First-principles data

r²SCAN+rVV10 predicts that BaSi2As2 (P42mc) has a Bader partial charge averaged over Ba sites of 1.37 e, a Bader partial charge averaged over Si sites of 0.63 e and a Bader partial charge averaged over As sites of -1.31 e.
r²SCAN+rVV10 gives Ca4SbNSe (Cmcm) a Bader partial charge averaged over Ca sites of 1.42 e, a Bader partial charge averaged over Sb sites of -2.06 e, a Bader partial charge averaged over N sites of -2.02 e and a Bader partial charge averaged over Se sites of -1.58 e.
r²SCAN+U+rVV10 gives MoF₅ (C2/m) a Bader partial charge averaged over Mo sites of 2.99 e and a Bader partial charge averaged over F sites of -0.60 e.
r²SCAN predicts that Y₂IrPt₃Si₄ (P4̄m2) has a Bader partial charge averaged over Y sites of 1.80 e, a Bader partial charge averaged over Ir sites of -1.38 e, a Bader partial charge averaged over Pt sites of -2.07 e and a Bader partial charge averaged over Si sites of 0.99 e.